At the PBEsol level, FeCo2Sn (P4/mmm, no. 123) (under biaxial strain of +1.6% in the (001) plane) shows a lattice parameter a of 4.123 Å, a unit cell dimension c of 3.056 Å, a D_calc of 9.345 g/cm³, an average nearest-neighbor distance ⟨dNN⟩ of 2.566 Å, a distance from iron to the closest atom in its first coordination shell of 2.566 Å and a maximum first-shell bond length around iron of 3.056 Å.
At the r2SCAN+D3(BJ) level, C12H16CdN2O8 (C2/m, no. 12) (at 1.5 GPa) shows a lattice parameter a of 13.89 Å, a lattice constant b of 6.515 Å, a unit cell dimension c of 8.431 Å, a D_calc of 2.080 g/cm³, an average nearest-neighbor distance ⟨dNN⟩ of 1.138 Å and a distance from carbon to the closest atom in its first coordination shell of 1.080 Å.
According to PBEsol, Mn2W5 (C2/m, no. 12) has a N(E) within ~0.2 eV of EF of 0.948 states/eV per atom, a spin polarization around the Fermi energy of 36.90 % and a highest spin magnetic moment among all atomic sites of 1.039 μ_B.
At the r2SCAN level, Ag3CuSe2 (R-3m, no. 166) shows a D_calc of 5.415 g/cm³, an average nearest-neighbor distance ⟨dNN⟩ of 2.342 Å, a lattice parameter a of 8.251 Å, a unit cell dimension c of 8.504 Å and a minimum distance from Ag to any other atom of 2.459 Å. As measured, Ag1.5Cu0.5Se (alloy, fcc, Fm-3m) has a density of 7.95 g/cm³ (523 K, X-ray diffraction).
According to HSE06, Nb2WReSe8 (Pmm2) (remark: doubtful: it includes the strain energy of another functional's geometry) has an enthalpy of formation of -0.70 eV atom⁻¹.
According to HSE06, ZrRu3Ge2Si2 (Pm) has a calculated Eg of 0.00 eV.
According to LDA, Sr4Ga6O12S (I-43m, no. 217) (remark: doubtful: it includes the strain energy of another functional's geometry) has an enthalpy of formation of -2.37 eV atom⁻¹.
According to optB88-vdW, Pt2Cu2Zn (R-3m, no. 166) (remark: doubtful: it includes the strain energy of another functional's geometry) has an enthalpy of formation of -0.09 eV atom⁻¹.
At the PBEsol+SOC level, SmPd3B (Pm-3m, no. 221) shows a N(E) within ~0.2 eV of EF of 2.534 states/eV per atom, a highest spin magnetic moment among all atomic sites of 5.323 μ_B and a magnitude of the largest atomic orbital magnetic moment of 2.235 μ_B.
At the AM05 level, Pt4BSi (C2/m, no. 12) (remark: doubtful: it includes the strain energy of another functional's geometry) shows an enthalpy of formation of -0.50 eV atom⁻¹.
At the r2SCAN level, Sr2FeZnO6 (Fm-3m, no. 225) (at 9 GPa) shows a N(E) within ~0.2 eV of EF of 0.422 states/eV per atom, a spin polarization around the Fermi energy of -84.79 % and a highest spin magnetic moment among all atomic sites of 2.455 μ_B.
According to PBEsol, Pb2ZnGe2O7 (P-421m, no. 113) (at 3 GPa) has a median energy of optical excitations of 6.948 eV.
According to PBEsol, Ti4PdCu (Cmmm, no. 65) has a N(E) within ~0.2 eV of EF of 0.622 states/eV per atom and an energy relative to the P4/mmm phase of 2.87 meV atom⁻¹.
According to r2SCAN, TiNi2Si6 (Immm, no. 71) has a lattice parameter a of 3.648 Å, a lattice constant b of 6.505 Å, a unit cell dimension c of 10.65 Å, a D_calc of 4.388 g/cm³, an average nearest-neighbor distance ⟨dNN⟩ of 2.379 Å and a distance from silicon to the closest atom in its first coordination shell of 2.326 Å.
According to DSH, AgHgSI (Pmma, no. 51) ((001) plane strained biaxially by +2.4%, remaining dimensions unchanged) has a calculated Eg of 2.73 eV.
According to LDA, ZrOsCoGa (F-43m) (on the lattice of ZrFeCoGa) has a magnetic moment per atom of 0.00 Bohr magnetons per atom.
At the r2SCAN level, W2CoAl3 (R-3m, no. 166) (under biaxial strain of -1.5% in the (0001) plane) shows a N(E) within ~0.2 eV of EF of 0.275 states/eV per atom, a strain energy of 9.091 meV atom⁻¹ and a mean biaxial stress (tension positive) of -7.157 GPa.
According to PBEsol, LaY2RhPd2Al3 (Amm2, no. 38) (uniaxial strain ∥ [001]: -3%) has a N(E) within ~0.2 eV of EF of 0.628 states/eV per atom.
At the HSE06 level, AlAg3 (Pm-3m, no. 221) shows a calculated Eg of 0.00 eV.
According to HSE12s, Co2NiPd (P21/m, no. 11) (using the Co2NiCu cell parameters) (remark: doubtful: the run may have ended in a false, metastable or unconverged electronic or spin state) has a N(E) within ~0.2 eV of EF of 0.264 states/eV per atom, a spin polarization around the Fermi energy of -24.76 % and a highest spin magnetic moment among all atomic sites of 2.341 μ_B.
At the SevenNet-0 (machine-learned potential) level, Mg4Zr4NiPd7 (Cm, no. 8) shows a compression modulus of 118 GPa.
At the PBEsol level, Ge5Si4C (Imm2, no. 44) shows an average volume per atom of 19.1 A^3/atom.
At the r2SCAN+D3(BJ) level, copper(I) dicyanamide (Cmcm, no. 63) (uniaxial strain ∥ [001]: -1%) (remark: doubtful: it relaxed to a cell whose proportions differ from the given one's by over 8%) shows an average volume per atom of 12.7 A^3/atom.
At the r2SCAN level, TaRhCu4 (F-43m, no. 216) shows a D_calc of 11.81 g/cm³, an average nearest-neighbor distance ⟨dNN⟩ of 2.506 Å, a lattice parameter a of 6.714 Å and an average distance from the Ta site to its 16 nearest neighbors of 2.815 Å.